Calculated properties

Task: estimate the PBEsol result for Ba$_2$MnSe$_4$ (Fmmm) (remark: not the ground state).
Answer: volume 26.8 Å³ per atom

Task: estimate the PET-OMat-S (machine-learned potential) result for Bi$_2$TeO$_6$ (Cmce).
Answer: volume 13.9 Å³ per atom

Task: estimate the HSE03+SOC result for BaLuP2O8 (P-3m1).
Answer: volume 15.9 Å³ per atom

Task: estimate the PBEsol result for NpGa$_6$ (P4/mmm).
Answer: volume 28.5 Å³ per atom

Task: estimate the PET-OMat-S (machine-learned potential) result for CrFe$_5$Al$_2$ (I4/mmm).
Answer: volume 11.4 Å³ per atom

Task: estimate the PET-MAD-S 1.6 (machine-learned potential) result for Na$_2$Te$_5$ (C2/m).
Answer: volume 33.5 Å³ per atom

Q: What does MACE-MPA-0 (machine-learned potential) give for Pb$_4$CdS$_4$Te (I4/m) (under uniaxial strain of +1% in the [100] direction)?
A: The volume is 28.1 Å³ per atom.

Q: What does GFN1-xTB (tight binding) give for Ga4N3P (R3m)?
A: The volume is 15.5 Å³ per atom.

Q: What does r²SCAN give for SrCa$_4$Bi$_2$O$_2$ (Pmm2)?
A: The volume is 25.2 Å³ per atom.

Q: What does HSE06+D3 give for carbonyl sulfide (COS) (R3m) (at p = 3 GPa)?
A: The volume is 17.4 Å³ per atom.

Q: What does rVV10 give for WMo$_2$Te$_6$ (C2/m)?
A: The volume is 26.7 Å³ per atom.

Q: What does PBEsol give for Ba2SrScO6 (Fm-3m) (at 4 GPa)?
A: The volume is 15.8 Å³ per atom.